crystal & symmetry & theory & remark & result \\
\hline
Ca2Sc3Se6 & C2/m & DFT (r2SCAN) & - & density 4.262 g/cm³; mean distance to the nearest neighbour 2.766 Å; lattice constant a 6.786 Å; lattice constant b 11.75 Å; lattice constant c 7.101 Å; β of the conventional cell 108.6 ° \\
Ag$_{2}$ZrSSe$_{2}$ & Cmc2$_{1}$, orthorhombic & DFT (r2SCAN) & - & density 5.390 g/cm³; mean distance to the nearest neighbour 2.505 Å; lattice constant a 11.97 Å; lattice constant b 7.218 Å; lattice constant c 7.086 Å; mean distance from the Zr site to its 4 nearest neighbours 2.492 Å \\
intermetallic Ta$_{3}$W$_{3}$Ti$_{2}$ & Immm, orthorhombic & DFT (r2SCAN) & - & density 14.66 g/cm³; mean distance to the nearest neighbour 2.734 Å; lattice constant a 3.235 Å; lattice constant b 4.534 Å; lattice constant c 18.38 Å; mean distance from the Ti site to its 8 nearest neighbours 2.807 Å \\
WSn2S4Se2 & C2/m & r2SCAN+rVV10 & - & density 5.725 g/cm³; mean distance to the nearest neighbour 2.506 Å; lattice constant a 19.74 Å; lattice constant b 3.555 Å; lattice constant c 5.847 Å; β of the conventional cell 91.08 ° \\
MnNi3Pt & I4mm & DFT (PBEsol) & not the ground state & density 12.08 g/cm³; mean distance to the nearest neighbour 2.452 Å; lattice constant a 2.962 Å; lattice constant c 13.36 Å; mean distance from the Pt site to its 14 nearest neighbours 2.696 Å \\
Ti$_{4}$N$_{3}$O & Cmmm, orthorhombic & DFT (r2SCAN) & - & density 5.402 g/cm³; mean distance to the nearest neighbour 2.079 Å; lattice constant a 6.000 Å; lattice constant b 8.506 Å; lattice constant c 3.005 Å; mean distance from the N site to its 6 nearest neighbours 2.098 Å \\
tin telluride (Sn$_{3}$Te$_{4}$) & P2$_{1}$/c, monoclinic & r2SCAN+rVV10 & - & density 6.254 g/cm³; mean distance to the nearest neighbour 3.012 Å; lattice constant a 7.491 Å; lattice constant b 7.357 Å; lattice constant c 8.361 Å; β of the conventional cell 92.93 ° \\
calcium copper silicide (CaCu$_{3}$Si$_{2}$) & P6/mmm, hexagonal & DFT (r2SCAN) & - & density 5.281 g/cm³; mean distance to the nearest neighbour 2.518 Å; lattice constant a 5.276 Å; lattice constant c 3.741 Å; mean distance from the Cu site to its 8 nearest neighbours 2.525 Å \\
intermetallic TaMo$_{6}$ & Fmmm, orthorhombic & DFT (r2SCAN) & - & density 11.27 g/cm³; mean distance to the nearest neighbour 2.720 Å; lattice constant a 3.168 Å; lattice constant b 4.496 Å; lattice constant c 31.30 Å; shortest distance from Mo to another atom 2.712 Å \\
SrPt$_{2}$SiGe & I4mm, tetragonal & DFT (PBEsol) & - & density 10.19 g/cm³; mean distance to the nearest neighbour 2.624 Å; lattice constant a 4.309 Å; lattice constant c 10.16 Å; mean distance from the Pt site to its 4 nearest neighbours 2.484 Å \\
intermetallic Hf$_{5}$Fe & C2/m, monoclinic & DFT (PBEsol) & - & density 13.61 g/cm³; mean distance to the nearest neighbour 2.732 Å; lattice constant a 10.57 Å; lattice constant b 3.199 Å; lattice constant c 7.285 Å; β of the conventional cell 109.9 ° \\
Ru5Co2Ni5 & C2/m & DFT (PBEsol) & - & density 10.93 g/cm³; mean distance to the nearest neighbour 2.503 Å; lattice constant a 10.87 Å; lattice constant b 3.584 Å; lattice constant c 8.023 Å; β of the conventional cell 116.9 ° \\